Simulation summary

Calculations on Ca3Ag6SnSi5 (space group Fmm2) with r2SCAN meta-GGA yield a density of states N(E) averaged over approximately EF ± 0.4 eV of 0.288 states/eV per atom and an E_mix (ref. CaAg2Si2 and CaAg2Sn2, both I4/mmm) of 14.74 meV/atom.

Calculations on a neutral Ti_Sn center in Ti2CuSn (space group P4/mmm) (32-atom cell) with r2SCAN meta-GGA yield a density of states N(E) averaged over approximately EF ± 0.4 eV of 1.019 states/eV per atom.

Calculations on a neutral Nb_Fe center in NbFeCo4 (space group F-43m) (24-atom cell) with GGA-PBEsol yield a mean outward displacement of first-shell atoms from the defect site of 0.031 Å and a maximum host-atom displacement Δr_max of 0.096 Å.

Calculations on the (100) surface of YWN3 (space group Ama2) (3.7 Å film) with HSE06 hybrid DFT yield a calculated band gap of 2.4 eV.

With GAM, we obtain for vanadium incorporated on the Mn sublattice in MgMnAu2 (space group P4/mmm) (1 in 8) a density of states N(E) averaged over approximately EF ± 0.4 eV of 0.472 states/eV per atom, a spin polarization near the Fermi level of -3.79 %, a total magnetic moment per cell of 33.42 μ_B and a maximum spin magnetic moment on a single atom of 4.103 μ_B.

Calculations on a Sn_Sb center (site 2 of 2) in RbKSb2S4 (space group C2) (1 in 8) with DFT-LDA yield a calculated widest gap in the density of states around EF of 1.017 eV and a calculated energy gap between occupied and unoccupied states of 0.190 eV.

Calculations on RhSb(001) surface (space group Pnma) (6.3 Å film) with DFT-LDA (remark: doubtful: it includes the strain energy of another functional's geometry) yield a surface energy of 1.2 J/m2.

Calculations on Rh2CoAl (space group Fm-3m) with SevenNet-l3i5 (machine-learned potential) yield a volume per atom of 13 Å3/atom.

With WC, we obtain for an I_Te center (site 3 of 4) in Mo3VS4Te4 (space group Pm) (1 in 8) a density of states N(E) averaged over approximately EF ± 0.4 eV of 0.432 states/eV per atom.

Calculations on a Ba_Y center in YCuO3 (space group Pnma) (1 in 8) with HSE06 hybrid DFT yield a calculated widest gap in the density of states around EF of 0.948 eV, a calculated energy gap between occupied and unoccupied states of 0.309 eV, a total magnetic moment per cell of 1 μ_B and a maximum spin magnetic moment on a single atom of 0.231 μ_B.

With r2SCAN meta-GGA, we obtain for a neutral V_Ni center in Ir3Ni (space group P4/mmm) (32-atom cell) a mean outward displacement of first-shell atoms from the defect site of -0.022 Å and a maximum host-atom displacement Δr_max of 0.025 Å.

Calculations on LaPdNiSb2 (space group P4/nmm) with BEEF-vdW (remark: doubtful: it includes the strain energy of another functional's geometry) yield an E_f of -0.8 eV per atom.

With r²SCAN+D3(BJ), we obtain for a S_O center (site 4 of 4) in Ti3VO8 (space group P2/m) (1 in 32) a total magnetic moment per cell of 4 μ_B and a maximum spin magnetic moment on a single atom of 0.867 μ_B.

With HSE12s, we obtain for Fe3Pt4Ni2 (space group C2/m) a calculated band gap of 0.0 eV.

With PET-OMat-S (machine-learned potential), we obtain for CaCoNiGe2 (space group I-4m2) a C44 of 54.22 GPa, a Poisson's ratio (Voigt–Reuss–Hill average) of 0.308, a longitudinal sound velocity vl (polycrystalline) of 4.747 km s⁻¹, a transverse wave speed cT in a polycrystalline solid of 2.501 km s⁻¹ and a Debye temperature from elastic constants of 326.7 K.

With GGA-PBEsol, we obtain for Zn substituting for Mg (4-fold site) in Ba2Mg3In4Al (space group C222) (1 in 9) a substitution energy E_sub of 0.1 eV.